First-principles data

MgCd$_{3}$Cu$_{6}$Si$_{2}$ (P3m1); MACE-MPA-0 (machine-learned potential); formation energy -0.07 eV per atom
Pd$_{3}$In$_{2}$Sb (Cmcm); optB86b-vdW (remark: doubtful: it includes the strain energy of another functional's geometry); formation energy -0.44 eV per atom
monoclinic HfTaS₂Se₂ (#10), two-dimensional structure, 1-layer-thick film; rev-vdW-DF2; formation energy -1.15 eV per atom
In$_{2}$GaPSb$_{2}$ (P3m1); WC (remark: doubtful: it includes the strain energy of another functional's geometry); formation energy -0.09 eV per atom
Na$_{5}$HCl$_{2}$F$_{2}$ (C2/m); SevenNet-0+D3(BJ) (machine-learned potential); formation energy -1.91 eV per atom
BaSrCa$_{2}$Au$_{4}$In$_{4}$ (C2/m); MS1 (remark: doubtful: it includes the strain energy of another functional's geometry); formation energy -0.72 eV per atom
WPd$_{4}$Au (Pmmm); r2SCAN+D3(BJ)-ATM+SOC (remark: doubtful: it includes the strain energy of another functional's geometry); formation energy -0.08 eV per atom
Ga$_{3}$Al$_{2}$P$_{4}$Sb (Cm); HSE06 hybrid DFT; formation energy -0.50 eV per atom
InGaTe$_{3}$ (P2$_{1}$/c); PET-OMAD-S (machine-learned potential); formation energy -0.25 eV per atom
Ir4CuAl5 (P4/mmm); rev-vdW-DF2 (remark: doubtful: it includes the strain energy of another functional's geometry); formation energy -0.74 eV per atom
Ta$_{2}$Ti$_{3}$Pt$_{3}$ (Cmmm); HSE06 hybrid DFT (remark: doubtful: it includes the strain energy of another functional's geometry); formation energy -0.67 eV per atom
La$_{4}$Ru$_{4}$SnGeSi$_{2}$ (I4mm); GGA-PBEsol; formation energy -0.68 eV per atom